Simulation summary

[r2SCAN] Ni atom inserted into amorphous Y2Si2O7, net charge +1, mean of the cells (remark: not checked against measurements; a learned potential made the glass): barrier for 10 Å migration out of its deepest site = 1.57 eV